First-principles data

Compound & Symmetry & Case & Theory & Remark & Result \\
\hline
V_O with added H near the a-Al$_{2}$O$_{3}$/a-SiO$_{2}$ interface & - & within non-crystalline Al$_{2}$O$_{3}$, 1.2 Å from interface no. 1 & DFT-HSE06 & one site in one model; not checked against measurements & energy released on binding a free H atom, with the defect in charge state +1 both before and after 3.67 eV; energy released on binding a free H atom, with the defect in charge state 0 both before and after 2.05 eV; H binding energy with E$_{F}$ at the conduction band edge of a-Al$_{2}$O$_{3}$ (free-atom reference, positive = bound) 3.93 eV \\
reaction [CoCl2]2(g) + 2 SiH2Cl2(g) → Co2Si(s) + SiCl4(g) + 4 HCl(g) & - & - & RPBE//rev-vdW-DF2 & this method missed its lab check, putting depositions too far uphill & ZPE-uncorrected reaction energy (electronic energies only) -1.90 eV; Gibbs free energy of reaction at 200 °C and 1 bar partial pressure of each gas -2.62 eV; Gibbs free energy of reaction at 300 °C and 1 bar partial pressure of each gas -2.76 eV; Gibbs free energy of reaction at 400 °C and 1 bar partial pressure of each gas -2.90 eV \\
the gas-phase reaction SiMe3Et → SiMe3 + Et & - & - & ωB97M-V//PBE0-D3(BJ) & - & ΔH$_{diss}$(298 K) of the bond 376.0 kJ mol⁻¹; Gibbs free energy of reaction at 298 K and 1 bar 320 kJ mol⁻¹; Gibbs free energy of reaction at 500 K and 1 bar 282 kJ mol⁻¹; Gibbs free energy of reaction at 700 K and 1 bar 244 kJ mol⁻¹ \\
amorphous Si$_{2}$N$_{2}$O with surface concentrations [NH$_{2}$] = 1.7 nm⁻², [OH] = 3.4 nm⁻² and [NH] = 3.4 nm⁻² & - & etch step (*NH)2(*O)SiF + HF(g) + H2O(g) → (*NH)(*O)SiF2 + *NH2 + H2O(g) (HF breaking the Si-N back bond, with H2O as the proton's relay), 1.18 nm² cell, at the silicon atom that initially has bonds of 1.59 Å to fluorine, 1.64 Å to oxygen and 1.69 and 1.71 Å to nitrogen and loses the 1.71 Å bond & r2SCAN+rVV10 & one patch of a glass that a learned potential made; one site of one small amorphous model; the surface is metastable, as it has a lower form & ZPE correction to the activation energy from the adsorbed state -0.04 eV; ZPE correction to the transition-state energy relative to the separated reactants 0.18 eV; zero-point vibrational energy (ZPVE) correction to the coadsorption energy of the two unreacted molecules 0.21 eV \\
amorphous Al$_{2}$O$_{3}$ surface with an OH density of 7.2 nm⁻² & - & tetrakis(dimethylamido)molybdenum adsorbed, surface cell area 1.11 nm², p = 10 Pa & transition-state theory on rev-vdW-DF2//r2SCAN+rVV10 & not checked against measurements; a lower, reacted state exists; a structure isn't fully relaxed; one patch of a glass that a learned potential made; the slab has a lower form & base-10 logarithm of the equilibrium fractional coverage of the intact adsorbate at 250 °C, without reactions -8.2 \\
hydroxylated α-cristobalite SiO$_{2}$(101) (single silanols, 4.9 OH/nm²) & - & Zr atom (in C12H34N4Zr; bonded to 4 N, and to O of the surface) of reacted Zr(NEtMe)4 (turned into C12H34N4Zr (with H2 from the slab, on O)), adsorbed at an areal density of 0.61/nm² & r2SCAN on r2SCAN+rVV10 geometries & other products may be lower & Bader atomic charge q(Zr) in the electronic ground state 2.45 e; Bader charge on Zr in the core-hole state, including the charge of the hole 2.40 e; adsorbate Bader electron gain in the core-hole state (overstates charge transfer) 0.21 \\
gaseous SbHCl2 & - & name: dichlorohydridoantimony & ωB97X-D3(BJ) & - & q$_{Hirshfeld}$(Sb) 0.41 e; q$_{Hirshfeld}$(H) -0.05 e; q$_{Hirshfeld}$ per Cl atom -0.18 e \\
anion dissociation (LaCl$_{2}$Br⁻ → LaCl$_{2}$⁻ + Br, gas phase) & - & - & ωB97M-V//ωB97X-D3(BJ) & not checked against measurements & 0 K dissociation energy 4.81 eV \\
the reaction Rh(C2H4)2* → Rh(C2H4)* + C2H4* on Rh(111) & - & - & harmonic transition-state theory on optB88-vdW//rev-vdW-DF2 & the same calculation in rev-vdW-DF2 missed its lab check on barriers & log10(k$_{f}$/s⁻¹) at 200 °C 11.2; log10(k$_{f}$/s⁻¹) at 300 °C 11.3; log10(k$_{f}$/s⁻¹) at 400 °C 11.4; log10 of the reverse rate coefficient in s⁻¹ per surface site at 300 °C, for unit coverages of the reacting species 10.0 \\
clean Ru(0001) & - & ordered monolayer of the phosphonic acid C8H19O3P (R-PO(OH)2 → RPO3H* + ½ H2, R = octyl) & BEEF-vdW on rev-vdW-DF2 geometries & this kind of calculation missed its lab check & packing density with the lowest energy per molecule among 3.17, 3.97 and 4.54 3.17 molecules/nm² \\
a free-standing (100) film of 8 cation layers cut from tetragonal (P42/nmc) ZrO2 & - & indexed on a 3.6 × 3.6 × 5.2 Å cell, with 1 × (3 O replaced by 2 N) on each face per 37 Å² cell & PBEsol on r2SCAN+rVV10 geometries & not checked against measurements & relative energy of the parent bulk polymorph, referenced to bulk monoclinic P21/c 78.7 meV per cation \\
gaseous IrO2F2 & - & name: difluorodioxoiridium & ωB97M-V//ωB97X-D3(BJ) & not checked against measurements; the double hybrid and the other functionals disagree; spin-contaminated & anion VDE 5.31 eV \\
Ru$_{2}$Si & Pnma, no. 62 & migration of a lattice Ru atom into a neighboring V_Ru site, diffusion step of 2.69 Å between crystallographically equivalent Ru sites on 4c, each with Si as closest atom at 2.45 Å, displacement -0.5, 0, -0.08 in lattice coordinates & LAK + a wind-force scattering model & the same calculation in r2SCAN missed its lab check; its sign is often wrong in transition metals & electron-wind coefficient K = Z*$_{wind}$ ρ for current along the jump (negative for a push along the electron flow) 402 uOhm cm \\
β-ZrF4(100) & - & reaction Zr(NH2)* + 3 F* → Zr vacancy + ZrF3(NH2)(g) at a top Zr atom (originally bonded to 6 F), 1.54 nm² cell & RPBE//r2SCAN+rVV10 & not checked against measurements & energy to desorb the etch product 0.92 eV \\
reactant complex of the gas-phase oxidative addition RhCp + CH3CH2I → Rh(C2H5)CpI & - & triplet state & PBE0-D3(BJ)//ωB97X-D3(BJ) & not checked against measurements & 298 K enthalpy referenced to the isolated reactants -100.3 kJ mol⁻¹ \\
Mn/1T-ZrS$_{2}$ monolayer with one upper-face S monovacancy (one Mn atom, no substrate) & - & - & r2SCAN+rVV10 & not checked against measurements & top-to-bottom penetration barrier (E$_{b}$) from the as-landed adsorbed state 1.86 eV; activation energy for passing through the sheet from below, starting from the landing site 2.23 eV \\
amorphous HfO$_{2}$ surface with an OH density of 6.7 nm⁻² & - & dimethylbis(methylcyclopentadienyl)hafnium adsorbed on a full inhibitor layer of (dimethylamino)trimethylsilane (bound by SiMe3(NMe2) + H* → SiC3H9* + C2H7N; 2.5 per nm²), cell footprint 1.19 nm² & transition-state theory on HSE06-D3(BJ)//r2SCAN+rVV10 & not checked against measurements; one patch of a glass that a learned potential made; with estimated vibrations & Arrhenius activation energy of molecular desorption at 250 °C 0.78 eV; base-10 logarithm of the rate constant for desorption of the intact molecule in s⁻¹ at 150 °C 9.0; base-10 logarithm of the rate constant for desorption of the intact molecule in s⁻¹ at 250 °C 10.8; base-10 logarithm of the rate constant for desorption of the intact molecule in s⁻¹ at 350 °C 12.0 \\
amorphous form of InGaZnO$_{4}$ & - & Zn atom (neighbours O at 1.95, 1.97 and 2.00 Å; H at 1.63 Å; nearest metal Ga at 2.83 Å; 1.63 Å from the defect) at an O vacancy holding two H (charge 0; as two H on metals; the missing O was bonded to 1 In, 1 Ga and 1 Zn; nearest metals Ga at 1.8 Å, Zn at 2.2 Å, In at 2.3 Å, Zn at 2.8 Å and Ga at 3.6 Å) & r2SCAN ΔSCF & not checked against measurements; a learned potential made the glass; includes a lasting rearrangement of the glass & Zn 2p core-level shift (CLS) from the mean Zn binding energy in the pristine film 0.20 eV \\
Σ57 (871)[-111] symmetric tilt grain boundary in fcc Ir & - & - & r2SCAN + Landauer transport & this method missed its lab check & area-normalized resistance 0.366 fΩ m²; average probability of electron reflection 42.5 %; G/A (Landauer) 1.160 ×10¹⁵ S/m² \\
TiN(100) (clean surface) & - & reaction [CH3O]* + Hf(NMe2)4 → NMe2* + [CH3O]Hf(NMe2)3 (Hf(NMe2)4 = tetrakis(dimethylamido)hafnium) at a full inhibitor layer of trimethoxy(propyl)silane (bound by Si(nPr)(OMe)3 → SiC5H13O2* + CH3O*; 1.7 per nm²), less one molecule per cell,, surface cell area 1.78 nm², p = 10 Pa & transition-state theory on rev-vdW-DF2//r2SCAN+rVV10 & not checked against measurements; from a constrained structure, not a true saddle; in the adsorbed product the ligand only bridges to the surface; its electronic state is in doubt; the constraint may raise the top; the products lie above the transition state; with estimated vibrations & lg(r$_{net}$ / s⁻¹) per site, competing pathways excluded, T = 150 °C -3.0; lg(r$_{net}$ / s⁻¹) per site, competing pathways excluded, T = 250 °C -3.9; lg(r$_{net}$ / s⁻¹) per site, competing pathways excluded, T = 350 °C -4.4 \\
isolated Mo atom on a suspended pristine 1H-MoTe$_{2}$ monolayer & - & - & RPBE on r2SCAN+rVV10 geometries & not checked against measurements; a trap on the path costs more to leave; assumes that the spin changes freely & energy barrier for passing through the monolayer from the landing site 0.95 eV \\
amorphous Ta$_{2}$O$_{5}$ network & - & reaction Ta-O + H2 → Ta-H + H-O of one molecule with one Ta-O bond, lowest obtained in a survey of bonds of the same type & rev-vdW-DF2 on r2SCAN+rVV10 geometries & the same calculation in r2SCAN+rVV10 missed its lab check on reaction energies; a learned potential made the glass; the search is unsure in glasses with a metal; reducing the cations instead may be far more favourable; the attacked bond doesn't fully break & net reaction energy E$_{rxn}$ (reference: molecule in vacuum and empty glass matrix, negative values favorable) 0.24 eV \\
single interstitial Li atom in a-SnO$_{2}$ & - & defect charge +1, E$_{F}$ at mid-gap, mean over cells (lowest-energy site in each) & r2SCAN+rVV10 on r2SCAN geometries & not checked against measurements; a learned potential made the glass & formation energy in the Li-rich limit (bulk Li reference) -4.46 eV; dissolution energy with respect to a free Li atom -6.09 eV \\
F/Si(100)-(2×1) with F-Si-Si-F dimers & - & etch step (*Si)2(*SiF)Si• + HCl(g) → (*Si)2(*SiF)SiCl + H(g) (the dangling bond taking Cl from HCl), computational cell spanning 1.18 nm² in the surface plane & r2SCAN+rVV10 & - & ZPE correction to the activation energy from the adsorbed state -0.17 eV; ZPE correction to the transition-state energy relative to the separated reactants -0.12 eV; ZPE correction to E$_{ads}$ (before reaction) 0.05 eV; zero-point contribution to ΔE$_{rxn}$ from separated reactants to separated products -0.14 eV \\
gas-phase dissociative ionization e⁻ + MnMe(CO) → Mn(CO) + CH3⁺ + 2 e⁻ & - & - & CCSD(T)//ωB97X-D3(BJ) & not checked against measurements; spin-contaminated; a structure keeps a stray imaginary mode; a ligand is only loosely held, with no true bond & thermodynamic energy threshold E$_{thr}$ at 0 K 11.66 eV \\
(31-44) twin boundary in WC-type WC & - & - & DFT-r2SCAN & not checked against measurements & interfacial energy of the grain boundary 3.956 J/m^2; interface excess volume per area 0.24 angstrom \\
Mo(C$_{6}$H$_{6}$) adsorbed on Mo(110) already carrying 10.7 O adatoms per square nanometre & - & 1.12 nm² of surface per periodic cell & r2SCAN+rVV10//rev-vdW-DF2 & the same calculation in rev-vdW-DF2 missed its lab check on clean surfaces; the layer has a lower arrangement that the search missed; it binds differently on the clean surface & change in adsorption energy relative to the clean surface (positive = weaker binding) 0.74 eV \\
amorphous In-Ga-Zn-O (In:Ga:Zn = 2:3:1) & - & O atom (bonded to 2 In, 1 Ga and 1 Zn; 3.08 Å from the defect) at interstitial H (charge +1; as a hydroxyl; nearest metals Ga at 2.4 Å, Ga at 2.7 Å, In at 2.7 Å, Zn at 2.8 Å and Ga at 2.9 Å) & LAK on r2SCAN geometries & such values missed their lab check; a learned potential made the glass & ¹⁷O QCC (C_Q) -3.20 MHz \\
bare W(110) & - & reaction [C2H5O]* + Mo(PhEt)2 → [C2H5O]Mo(PhEt)* + PhEt (Mo(PhEt)2 = bis(ethylbenzene)molybdenum) at a full inhibitor layer of ethanol (bound by EtOH → C2H5O* + ½ H2; 6.7 per nm²), less one molecule per cell,, 1.48 nm² cell & optB88-vdW//r2SCAN+rVV10 & not checked against measurements; the reference layer relaxed to a lower form & ΔE$_{r}$ for non-interacting reactants going to non-interacting products 2.46 eV \\
the gas-phase protolysis RhCl3 + HCOOH → Rh(HCOO)Cl2 + HCl & - & - & transition-state theory with Eckart tunneling on ωB97M-V//ωB97X-D3(BJ) & this method missed its lab check on rates; a ground state's spin is unsure; needs a change of spin, so may be far slower; overstated, as the saddle lies below the reactants & log₁₀ reaction probability per collision (100 °C, singlet surface, high-pressure limit) -2.7; log₁₀ reaction probability per collision (200 °C, singlet surface, high-pressure limit) -3.3; log₁₀ reaction probability per collision (300 °C, singlet surface, high-pressure limit) -3.6; log₁₀ reaction probability per collision (400 °C, singlet surface, high-pressure limit) -3.8 \\
lanthanum-doped HfO$_{2}$/SiO$_{2}$ on (001) silicon & - & O atom (bonded to 2 Si at 1.62 to 1.82 Å and 1 La at 2.48 Å; 0.4 Å into the amorphous SiO2 from the SiO2/HfO2 interface nearest the channel's lower face) in a stack & r2SCAN ΔSCF on HSE06 geometries & atoms' shifts narrowly missed their lab check; one small model of the interface & shift in oxygen 1s binding energy from the average for atoms inside the amorphous SiO$_{2}$ layer atop the channel -0.70 eV \\
gaseous NS & - & name: nitrogen monosulfide & r2SCAN-D4//ωB97X-D3(BJ) & not checked against measurements & vertical ionization potential 9.21 eV; adiabatic ionization energy 9.14 eV; vertical electron affinity 1.22 eV; anion VDE 1.60 eV \\